First-principles data

According to our DFT code (PBE), AlGaAsSb strained by +0% and capped with AlGaIn₂As₄, cation layer first (remark: positive if it keeps its carrier in the second material) has a ΔE$_{v}$ of 0.253 eV and a conduction band offset (CBO) of -0.276 eV. According to our DFT code (r2SCAN), the cation-first Ga$_{4}$PSb$_{3}$/GaInAs$_{2}$ interface with GaInAs$_{2}$ under +2.5% strain (remark: positive if it keeps its carrier in the second material) has a ΔE$_{v}$ of -0.319 eV and a conduction band offset (CBO) of 0.287 eV. According to our DFT code (r2SCAN), GaAs on Si at +1.35% strain, cation first (remark: positive if it keeps its carrier in the second material) has a ΔE$_{v}$ of 0.309 eV and a conduction band offset (CBO) of 0.165 eV. At the HSE06 with PBE spin-orbit shift and PBE potential alignment level, the cation-first In$_{2}$PSb/InAs interface with InAs under +0.1% strain (remark: positive if it keeps its carrier in the second material) shows a ΔE$_{v}$ of -0.304 eV and a conduction band offset (CBO) of 0.293 eV. According to VASP (PBE), the cation-first InP/GaInAs$_{2}$ interface with GaInAs$_{2}$ under +2% strain (remark: positive if it keeps its carrier in the second material) has a ΔE$_{v}$ of 0.377 eV and a conduction band offset (CBO) of 0.453 eV. According to VASP (LAK), the cation-first GaInAsSb/InAs interface with InAs under −1% strain (remark: positive if it keeps its carrier in the second material) has a ΔE$_{v}$ of -0.356 eV and a conduction band offset (CBO) of 0.0585 eV. According to VASP (PBE), the cation-first AlIn$_{3}$As$_{2}$Sb$_{2}$/InAs interface with InAs under +0.25% strain (remark: positive if it keeps its carrier in the second material) has a ΔE$_{v}$ of -0.229 eV and a conduction band offset (CBO) of 0.569 eV. According to our DFT code (PBE), AlIn3As3Sb on AlGa3Sb4 at +1% strain, cation first (remark: positive if it keeps its carrier in the second material) has a ΔE$_{v}$ of 0.444 eV and a conduction band offset (CBO) of -0.451 eV. According to HSE06 with PBE spin-orbit shift and PBE potential alignment, the anion-first MgCdSeTe-on-In$_{2}$AsSb heterojunction at a strain of +0% (remark: positive if it keeps its carrier in the second material) has a ΔE$_{v}$ of 0.797 eV and a conduction band offset (CBO) of 1.12 eV. At the VASP (PBE) level, Si$_{3}$Ge/Si with Ga–Sb pairs at +1% strain (remark: positive if it keeps its carrier in the second material) shows a ΔE$_{v}$ of 0.445 eV and a conduction band offset (CBO) of -0.499 eV. At the VASP (PBE) level, the cation-first GaInAsSb/Ga$_{3}$InAs$_{4}$ interface with Ga$_{3}$InAs$_{4}$ under −0.5% strain (remark: positive if it keeps its carrier in the second material) shows a ΔE$_{v}$ of -0.557 eV and a conduction band offset (CBO) of -0.0565 eV. According to HSE06 with PBE spin-orbit shift and PBE potential alignment, the anion-first Al$_{3}$GaAsSb$_{3}$-on-In$_{2}$PAs heterojunction at a strain of +0.45% (remark: positive if it keeps its carrier in the second material) has a ΔE$_{v}$ of -0.361 eV and a conduction band offset (CBO) of 0.392 eV. According to HSE06 with PBE spin-orbit shift and PBE potential alignment, a heterojunction of GaInAs$_{2}$ on Ga$_{3}$InAs$_{4}$ (strain −1%) with anion-first stacking and zinc–sulfur atom pairs (remark: positive if it keeps its carrier in the second material) has a ΔE$_{v}$ of 0.483 eV and a conduction band offset (CBO) of -0.709 eV. According to HSE06 with PBE spin-orbit shift and PBE potential alignment, GaInP2 on Ga4PAs3 at +2.1% strain, cation first (remark: positive if it keeps its carrier in the second material) has a ΔE$_{v}$ of 0.265 eV and a conduction band offset (CBO) of 0.114 eV. According to VASP (LAK), GaInAsSb on GaIn3As4 at +0% strain, cation first (remark: positive if it keeps its carrier in the second material) has a ΔE$_{v}$ of -0.443 eV and a conduction band offset (CBO) of 0.0617 eV. At the VASP (LAK) level, Ga2In2AsSb3 on InAs at −1% strain, cation first (remark: positive if it keeps its carrier in the second material) shows a ΔE$_{v}$ of -0.655 eV and a conduction band offset (CBO) of 0.142 eV. At the VASP (LAK) level, Cd4S3Te on Ga3InAs3Sb at −1.5% strain, cation first (remark: positive if it keeps its carrier in the second material) shows a ΔE$_{v}$ of 1.37 eV and a conduction band offset (CBO) of -0.579 eV. According to our DFT code (LDA), the cation-first Al$_{3}$GaAs$_{4}$/GaAs interface with GaAs under −1.2% strain (remark: positive if it keeps its carrier in the second material) has a ΔE$_{v}$ of 0.389 eV and a conduction band offset (CBO) of 0.288 eV. At the VASP (PBE) level, the cation-first In$_{4}$P$_{3}$As/InAs interface with InAs under +0.5% strain (remark: positive if it keeps its carrier in the second material) shows a ΔE$_{v}$ of 0.139 eV and a conduction band offset (CBO) of 0.355 eV. At the VASP (PBE) level, the cation-first MgCdSe$_{2}$/In$_{2}$PAs interface with In$_{2}$PAs under −0.5% strain (remark: positive if it keeps its carrier in the second material) shows a ΔE$_{v}$ of 1.28 eV and a conduction band offset (CBO) of 0.0648 eV. According to VASP (LAK), Si$_{3}$Ge$_{5}$/Ge at −0.6% strain (remark: positive if it keeps its carrier in the second material) has a ΔE$_{v}$ of 0.263 eV and a conduction band offset (CBO) of -0.132 eV. At the VASP (PBE) level, the cation-first Al$_{3}$InAs$_{3}$Sb/AlGa$_{3}$Sb$_{4}$ interface with AlGa$_{3}$Sb$_{4}$ under +0% strain (remark: positive if it keeps its carrier in the second material) shows a ΔE$_{v}$ of 0.501 eV and a conduction band offset (CBO) of -0.264 eV. According to our DFT code (r2SCAN), SiGe on Ge7Sn at −2% strain, with Si–Si pairs (remark: positive if it keeps its carrier in the second material) has a ΔE$_{v}$ of 0.357 eV and a conduction band offset (CBO) of 0.191 eV. At the VASP (PBE) level, the cation-first GaIn$_{3}$P$_{4}$/InAs interface with InAs under +0% strain (remark: positive if it keeps its carrier in the second material) shows a ΔE$_{v}$ of 0.134 eV and a conduction band offset (CBO) of 0.511 eV. At the DFT code (r2SCAN) level, the cation-first Al$_{3}$InAs$_{4}$/Ge$_{7}$Sn interface with Ge$_{7}$Sn under −0.8% strain (remark: positive if it keeps its carrier in the second material) shows a ΔE$_{v}$ of 1.26 eV. At the DFT code (LDA) level, the cation-first AlSb/AlGaSb$_{2}$ interface with AlGaSb$_{2}$ under −1% strain (remark: positive if it keeps its carrier in the second material) shows a ΔE$_{v}$ of 0.191 eV and a conduction band offset (CBO) of 0.514 eV. According to VASP (PBE), Si3Ge on Si at +1.4% strain, with Al–P pairs (remark: positive if it keeps its carrier in the second material) has a ΔE$_{v}$ of 0.562 eV and a conduction band offset (CBO) of -0.541 eV. At the DFT code (PBE) level, the cation-first Al$_{4}$PAs$_{3}$/Ga$_{2}$In$_{2}$PAs$_{3}$ interface with Ga$_{2}$In$_{2}$PAs$_{3}$ under +0% strain (remark: positive if it keeps its carrier in the second material) shows a ΔE$_{v}$ of 0.383 eV and a conduction band offset (CBO) of 0.582 eV.